Simulation summary

At the HSE12 level, a Nb$_{2}$Ru$_{6}$B(111) slab (Fm-3m, no. 225) (4.5 Å thin film) (remark: doubtful: it includes the strain energy of another functional's geometry) shows a surface energy of 2.96 J/m2. At the r2SCAN+rVV10 level, a CaPdMnGe$_{2}$(100) slab (I-4m2, no. 119) (6.2 Å thin film) shows a calculated band gap of 0.00 eV. At the DFT (r2SCAN) level, Lu substituting for Pt in PtAg3 (Pm-3m) (1 in 8) (remark: doubtful) shows a substitution energy of -0.53 eV. At the DFT-PBEsol level, a Te(0001) slab (P3$_{1}$21, no. 152) (6.0 Å thin film) shows a surface energy of 0.23 J/m2.